Formula  Space group  Theory  Remark  Result
MgCu5  C2/m  DFT-r2SCAN  -  plasma energy 7.93 eV; rms electron group velocity at E_F 10.2 ×10⁵ m/s; product of electrical resistivity ρ and carrier mean free path λ 8.23 ×10⁻¹⁶ Ω m²; minimum plasma frequency 7.43 eV; maximum plasma frequency 8.41 eV; ρλ product along the best axis 7.43 ×10⁻¹⁶ Ω m²
parkerite (Ni3Bi2S2)  -  DFT-r2SCAN  -  elastic tensor component C44 12.1 GPa; elastic tensor component C55 21.3 GPa; elastic tensor component C66 23.3 GPa; elastic tensor component C15 -3.9 GPa; elastic tensor component C25 0.9 GPa; elastic tensor component C35 -1.4 GPa
Na4SmTm3Te8  R-3m  DFT-HSE06  4f levels left out  calculated band gap E_g 1.78 eV
BiZrTaO6  P-31c  r2SCAN shifted to the HSE06 gap + spin-orbit coupling  -  n(0) 2.27; optical dielectric constant 5.14; 589 nm refractive index 2.36; zero-frequency electronic birefringence Δn(0) 0.062; Δn(589 nm) 0.054; Abbe coefficient 18